r2SCAN meta-GGA predicts that a ZrB12/3C-SiC(110) Schottky contact has an interface energy of 2.15 J/m².

r2SCAN meta-GGA predicts that a V5Si3/Si(110) Schottky contact, with Ti segregation has an interface energy of 0.97 J/m².

r2SCAN meta-GGA gives a Pd3B/diamond(110) Schottky contact an interface energy of 4.38 J/m².

r2SCAN meta-GGA predicts that a La2Ni3/AlGaN2(10-10) Schottky contact has an interface energy of 0.32 J/m².

r2SCAN meta-GGA predicts that a TiB2/Ge(100) Schottky contact has an interface energy of 2.42 J/m².

r2SCAN meta-GGA predicts that a Zr/diamond(111) Schottky contact has an interface energy of 0.40 J/m².

r2SCAN meta-GGA gives Mg2La on 6H-SiC(000-1) an interface energy of 1.27 J/m².

r2SCAN meta-GGA gives NiGa on GaN(000-1) an interface energy of 1.18 J/m².

r2SCAN meta-GGA gives a Lu/Ga2AsP(110) Schottky contact an interface energy of -4.02 J/m².

r2SCAN meta-GGA predicts that TiRh3 on c-BN(110) has an interface energy of 3.13 J/m².

r2SCAN meta-GGA gives YAu on β-Ga2O3(-201) an interface energy of -4.68 J/m².

r2SCAN meta-GGA gives an InBi/ZnO(0001) Schottky contact an interface energy of 0.89 J/m².

r2SCAN meta-GGA gives W2B on β-Ga2O3(-201) an interface energy of 1.68 J/m².

r2SCAN meta-GGA gives a HfRh/3C-SiC(100) Schottky contact an interface energy of 0.75 J/m².

r2SCAN meta-GGA gives a HfB2/GaSb(100) Schottky contact an interface energy of 2.31 J/m².

r2SCAN meta-GGA predicts that TiGa3 on Ga2AsP(001) has an interface energy of 0.98 J/m².